TiPtPb (space group F-43m, #216), lattice parameters set to HfPtPb values; vdW-DF3-opt2; Poisson's ratio (Hill average): 0.321; longitudinal speed of sound in a polycrystal: 3.548 km/s; transverse speed of sound in a polycrystal: 1.823 km/s; elastic Debye temperature: 216.5 K
Cu9NTe3 (space group Pm-3m, #221); r²SCAN; Poisson's ratio (Hill average): 0.435; longitudinal speed of sound in a polycrystal: 3.665 km/s; transverse speed of sound in a polycrystal: 1.242 km/s; elastic Debye temperature: 167.6 K
Cs2WI6 (space group Fm-3m, #225); r²SCAN; Poisson's ratio (Hill average): 0.280; longitudinal speed of sound in a polycrystal: 1.897 km/s; transverse speed of sound in a polycrystal: 1.050 km/s; elastic Debye temperature: 99.49 K
Ti3Ge (space group Pm-3n, #223); r²SCAN; Poisson's ratio (Hill average): 0.304; longitudinal speed of sound in a polycrystal: 6.142 km/s; transverse speed of sound in a polycrystal: 3.257 km/s; elastic Debye temperature: 430.3 K
Ba4AsSe3 (space group Pm-3m, #221); WC; Poisson's ratio (Hill average): 0.286; longitudinal speed of sound in a polycrystal: 3.597 km/s; transverse speed of sound in a polycrystal: 1.970 km/s; elastic Debye temperature: 199.2 K
Sc3InO (space group Pm-3m, #221); vdW-DF2; Poisson's ratio (Hill average): 0.262; longitudinal speed of sound in a polycrystal: 5.717 km/s; transverse speed of sound in a polycrystal: 3.245 km/s; elastic Debye temperature: 404.9 K
Mn2RuZnC (space group P4/mmm, #123); PBEsol (remark: not the ground state); Poisson's ratio (Hill average): 0.302; longitudinal speed of sound in a polycrystal: 6.363 km/s; transverse speed of sound in a polycrystal: 3.388 km/s; elastic Debye temperature: 500.1 K
CS2 (space group P42/mnm, #136); r²SCAN+D3(BJ) (remark: doubtful: two programs disagree under rVV10); Poisson's ratio (Hill average): 0.332
BaTiO3 (space group Pm-3m, #221), at a pressure of 12 GPa; r²SCAN; Poisson's ratio (Hill average): 0.248; longitudinal speed of sound in a polycrystal: 8.077 km/s; transverse speed of sound in a polycrystal: 4.677 km/s; elastic Debye temperature: 674.0 K [measured: BaTiO3 (P4mm) at ambient pressure: Poisson's ratio 0.325 (298 K), longitudinal speed of sound 5.5 km/s (sample density 5.6 g/cm3), transverse speed of sound 3.16 km/s (ceramic, poled, 90° cut to poling axis)]
cubic perovskite BaNbO3, at a pressure of 2 GPa; vdW-DF2; Poisson's ratio (Hill average): 0.271; longitudinal speed of sound in a polycrystal: 6.668 km/s; transverse speed of sound in a polycrystal: 3.740 km/s; elastic Debye temperature: 507.1 K
TiTcPdAl (space group F-43m); PBEsol; Poisson's ratio (Hill average): 0.284; longitudinal speed of sound in a polycrystal: 6.426 km/s; transverse speed of sound in a polycrystal: 3.530 km/s; elastic Debye temperature: 484.0 K
LuIn3 (space group Pm-3m, #221); LDA; Poisson's ratio (Hill average): 0.296; longitudinal speed of sound in a polycrystal: 3.432 km/s; transverse speed of sound in a polycrystal: 1.849 km/s; elastic Debye temperature: 218.8 K [measured: Debye temperature 151 K (single crystal, Grüneisen-Bloch fit to resistivity)]